DFT results

compound	symmetry	case	functional	remark	result	lab value
CsCl-type RbCl(110) surface	-	film thickness 13.7 Å	PBE+D3(BJ)	-	theoretical E_g (direct) 4.335 eV	bulk RbCl (NaCl type, Fm-3m): band gap = 8.2 eV
Zr4Al3	Cmmm	neutral aluminum antisite on the zirconium site (Al_Zr) (8-fold site), calculated in a cell of 28 atoms	DFT (PBE)	-	mean outward NN displacement Δr around the defect 0.015 Å; displacement d_max of the most displaced host atom 0.093 Å	-
ScSn2SbTe5	P3m1	-	rVV10	-	highest Γ-point phonon frequency of the simulation cell 206.2 cm⁻¹	-
MgMnS2	Cm	(010) surface, 5.5 Å film	DFT (PBE)	not the ground state	E_vac − E_CBM 4.15 eV	-
Nb2O5	Pbam	neutral fluorine in an interstitial position (F_i), calculated in a cell of 28 atoms	optB88-vdW	-	total spin moment m_s of the cell 1 Bohr magnetons; highest spin moment of any atom 0.829 Bohr magnetons	-
3R-ZrCl2	R3m	2D slab, 1-layer	PBE+D3(BJ)	-	E_vac − E_VBM 3.99 eV	-
SnBi(001) surface	Cmce	film thickness 9.7 Å	DFT (PBE)	-	density of states within about 0.2 eV of the Fermi energy 0.539 states/eV per atom	-
InBP2	P3m1	(11-20) surface, 5.4 Å film	DFT (PBEsol)	-	WF 5.03 eV	-